Compound & Space group & Case & Theory & Remark & Result \\
\hline
non-crystalline In–Ga–Zn oxide with [In]:[Ga]:[Zn] = 1:1:2 & - & O atom (bonded to 2 In and 2 Zn; 2.62 Å from the defect) at an O vacancy holding one H (charge -1; as H on metal; the missing O was bonded to 2 Ga and 1 Zn; nearest metals Ga at 1.6 Å, Zn at 2.0 Å, In at 3.0 Å, Zn at 3.2 Å and Zn at 3.4 Å) & r²SCAN & such values missed their lab check; a learned potential made the glass; it may ionize in a larger cell; metals trap two of the electrons, and in HSE06 such forms are almost never as stable as charge +1; includes a lasting rearrangement of the glass & ¹⁷O quadrupole coupling constant (C_Q) -2.60 MHz; EFG tensor asymmetry 0.56 \\
GeH4 adsorbed on hydroxylated monoclinic HfO2(-111), with 2.3 terminal OH, 2.3 bridging OH and 2.3 H2O per nm² & - & coverage 0.76 per nm², intact & r2SCAN+rVV10 & - & net Bader charge of the adsorbate 0.02 e; vacuum-level change caused by the adsorbate -0.11 eV \\
CHCCH adsorbate on RuAl(100), Al-terminated & - & - & rev-vdW-DF2 & - & net Bader charge of the adsorbate -1.64 e; Δφ on adsorption at 1.07 nm² per adsorbate 0.31 eV; highest harmonic wavenumber of the adsorbate 3044 cm⁻¹ \\
V_O with added N near the a-HfO$_2$/a-InGaZn$_4$O$_7$ interface & - & a-InGaZn$_4$O$_7$ side of interface 1, d = 1.8 Å & HISS & one site in one model; a lower structure may be missing; includes a wider rearrangement of the stack; not checked against measurements & defect passivation energy, N$_2$ molecule reference, mid-gap Fermi level of amorphous InGaZn$_4$O$_7$ (negative = energy released) 1.31 eV; passivation energy relative to NH$_3$ less 3/2 H$_2$, E$_F$ at midgap of amorphous InGaZn$_4$O$_7$ (negative if exothermic) 2.54 eV \\
gaseous ZnEt(tBu) & - & name: (tert-butyl)(ethyl)zinc & PBE0-D3(BJ)//ωB97X-D3(BJ) & not checked against measurements & AIE 7.37 eV \\
BPSG (Si$_{28}$B$_6$P$_4$O$_{75}$ model, Si:B:P = 14:3:2) & - & reaction Si-O + NH3 → Si-NH2 + H-O of one molecule with one Si-O bond, one typical bond, r = 1.64 Å, θ(Si–O–Si) = 128°, nearest neighbors of attacked Si: 4 O, of leaving O: 2 Si & r2SCAN on r2SCAN+rVV10 geometries & barely checked against measurements; the glass is a bond-switching model; other bonds change too; probably about 0.2 eV too low, to judge by coupled cluster on molecules; includes the molecule's move from another atom, where it may react more easily & activation energy E$_a$ from the lowest-energy pre-reaction state at the bond 2.69 eV \\
amorphous SiO$_2$ film surface with an areal OH density of 4.1/nm² & - & bis(ethylcyclopentadienyl)ruthenium adsorbed on a full inhibitor layer of butanoic acid (bound by nPrCOOH + OH* → C4H7O2* + H2O; 3.4 per nm²), less one molecule per cell,, 1.45 nm² supercell, gas pressure 10 Pa & transition-state theory on optB88-vdW//r2SCAN+rVV10 & not checked against measurements; one patch of a glass that a learned potential made; the slab has a lower form; with estimated vibrations & log₁₀ of the equilibrium fractional surface coverage of the undissociated molecule at 250 °C, reactions excluded -5.0 \\
bare, unpassivated (0001) surface of the α polymorph of Al$_2$O$_3$ & - & surface Al atom (bonded to 5 O; 0.7 Å below the adsorbate-free surface's top heavy atom) beside reacted InMe3 (split into CH3In (on O) and 2 × CH3 (on Al)), surface coverage 0.73 nm⁻² & r2SCAN+rVV10 & other products may be lower & smallest bonded Al–O distance 1.72 Å; largest bonded Al–O distance 2.14 Å \\
W(110) with a terrace Cl density of 5.3 per nm² & - & etch step *WOCl + *Cl → WOCl2(g) (the W is an adatom, and takes Cl from the terrace), surface area of 1.13 nm² per cell & rev-vdW-DF2//r2SCAN+rVV10 & not checked against measurements; the open-shell product is less sure & energy change of reaction through to fully separated products 5.38 eV; desorption energy (E$_{des}$) of the gas-phase product 4.67 eV; E$_{des}$ of the product from its lowest-energy adsorbed state found 5.12 eV \\
disilicon dinitride oxide & #36 & antisite N on the O sublattice (N$_{O}$), energetically preferred configuration in each charge state & DD-r2SCAN & not checked against measurements & (+1/0) defect level above the top of the valence band 1.09 eV; dε(+1/0)/dP, referenced to the VBM 5 meV/GPa; ∂(E$_{CBM}$ − ε(+1/0))/∂P 59 meV/GPa \\
Fe (bcc) Sigma 11 CSL grain boundary (symmetric tilt, plane (332), rotation axis [1$\bar{1}$0]) & - & - & RPBE & the same calculation in r2SCAN missed its lab check & grain boundary formation energy 1.351 J/m^2 \\
third transition state in the aqueous cleavage of the Sn-O bond of Sn(OH)3-OZn(OH)(H2O)2 (a cluster model of an oxide of In, Ga, Zn or Sn, such as IGZO or ITO) by H2O2 (keeping its O-O bond) & - & 3 further explicit waters, etchant at 1 mol/L, a path on which the metal first binds the new group; at this point: Sn-O breaks & B3LYP-D4/C-PCM & - & length of the Sn–O bond to the leaving group 3.389 Å; abs(ν$_{imag}$) 90 cm⁻¹ \\
zinc blende ZnSe & #216 & Ru-for-Zn substitution (Ru$_{Zn}$) & G0W0@r2SCAN + r2SCAN relaxation energies & less sure for a partly filled d or f shell; the host's gap may be too narrow; not converged with the cell's size; not checked against measurements & (+2/+1) defect level above the top of the valence band 0.70 eV \\
gaseous HfMe & - & name: methylhafnium & ωB97M-V//ωB97X-D3(BJ) & not checked against measurements; spin-contaminated & vertical ionisation energy (VIE) 6.43 eV; AIE 6.37 eV \\
an isolated pair of neutral H and Se atoms & - & lowest electronic state found, the interaction energy over the bare nuclei's repulsion & scalar-relativistic r2SCAN & not checked against measurements & ratio of the interatomic potential to the unscreened nuclear Coulomb repulsion at 0.05 Å 0.676; ratio of the interatomic potential to the unscreened nuclear Coulomb repulsion at 0.07 Å 0.593; ratio of the interatomic potential to the unscreened nuclear Coulomb repulsion at 0.1 Å 0.498; ratio of the interatomic potential to the unscreened nuclear Coulomb repulsion at 0.125 Å 0.435; ratio of the interatomic potential to the unscreened nuclear Coulomb repulsion at 0.15 Å 0.380; ratio of the interatomic potential to the unscreened nuclear Coulomb repulsion at 0.2 Å 0.291 \\
Σ21 (541)[-111] symmetric tilt grain boundary in diamond-cubic Si & - & - & GGA-PBEsol & from thin grains and few k-points, so it can be tenths of an eV off; the cell has a built-in field; may depend on the cell's size & theoretical energy gap 0.75 eV \\
gas-phase dissociative ionization e⁻ + Mo(NtBu)2F2 → Mo(NtBu)2F + F⁺ + 2 e⁻ & - & - & B2GP-PLYP-D3(BJ)//ωB97X-D3(BJ) & not checked against measurements & 0 K thermochemical limit for the reaction 23.06 eV \\
amorphous In-Ga-Zn oxide (In:Ga:Zn = 3:1:2) & - & O atom (bonded to 3 In and 1 Ga; 3.84 Å from the defect) at interstitial H (charge -1; as a hydroxyl; nearest metals Zn at 2.2 Å, In at 2.4 Å, In at 2.6 Å, In at 2.7 Å and Ga at 3.0 Å) & r²SCAN & such values missed their lab check; a learned potential made the glass; metals trap two of the electrons, and in HSE06 such forms are almost never as stable as charge +1 & ¹⁷O quadrupole coupling constant (C_Q) -4.22 MHz; EFG tensor asymmetry 0.39 \\
Zr$_3$Al & #221 & Al self-interstitial (Al$_{i}$) & PBEsol + transition-state theory with r2SCAN vibrations & the same calculation in r2SCAN missed its lab check on diffusion in compounds; the barrier is too low for transition-state theory & log10 of the defect diffusion coefficient in cm²/s at 300 °C -3.8 \\
baddeleyite (zirconium dioxide) & - & Cu-for-Zr substitution (Cu$_{Zr}$), charge +1, spin 1, about C1 symmetry, nucleus: Zr with 7 O at 2.07 to 2.19 Å, 4.46 Å from the atom with the most spin & PBEsol on HSE06 geometries & hardly checked against measurements for such a metal; a lower, rearranged state exists; the isotropic part is numerically unsure by about 3 MHz; the isotropic part lacks core polarization & ⁹¹Zr Fermi contact term A$_{iso}$ 5.70 MHz \\
the aqueous cleavage of the Si-O bond of Si(OPO(OH)2)(OSiH3)2-OSiH3 (a cluster model of SiO2) by HF with H3O⁺ & - & 3 further explicit waters, etchant at 1 mol/L, its parts already together, associative path & LC-ωPBE-D3(BJ)/SMD//B3LYP-D4 & this method missed its lab check & Gibbs free energy of the reactant complex relative to the separated reactants at 25 °C 7.1 kJ mol⁻¹; ΔG$_{TS1}$ referenced to the separate reactants (Si–F bond making and H transfer, T = 25 °C) 49.3 kJ mol⁻¹; relative Gibbs energy of intermediate 1 (adduct, 25 °C, separated reactants = 0) 22.7 kJ mol⁻¹; Gibbs free energy change from the isolated reactants to the second transition state (hydrogen transfer) at 25 °C 31.9 kJ mol⁻¹; Gibbs energy ΔG of the 2nd intermediate (addition complex) relative to the infinitely separated reactants at 25 °C 22.5 kJ mol⁻¹; Gibbs energy ΔG of the Si–O bond-breaking transition state TS3 at 25 °C referenced to infinitely separated reactants 27.3 kJ mol⁻¹ \\
dissociation of gaseous CuCl(NH$_3$) into CuCl and NH$_3$ & - & - & r2SCAN-D4//ωB97X-D3(BJ) & not checked against measurements & dissociation energy at 0 K 1.97 eV \\
CO/CoSi(100), Co/Si-terminated surface & - & in-plane cell area 1.17 nm² & optB88-vdW//rev-vdW-DF2 & not checked against measurements; at best metastable in rev-vdW-DF2; a forced packing, past saturation & average chemisorption or physisorption energy per adsorbate at 14.5 per nm², negative if bound -0.70 eV \\
Zr$_3$As$_2$ & #62 & r2SCAN-optimized geometry with lattice parameters b < c < a & HSE & - & G/A (ballistic) across (001) 0.243 ×10¹⁵ S/m²; G/A (ballistic) across (100) 0.227 ×10¹⁵ S/m²; G/A (ballistic) across (010) 0.205 ×10¹⁵ S/m²; G/A (ballistic) across (110) 0.209 ×10¹⁵ S/m²; G/A (ballistic) across (101) 0.247 ×10¹⁵ S/m²; G/A (ballistic) across (011) 0.214 ×10¹⁵ S/m² \\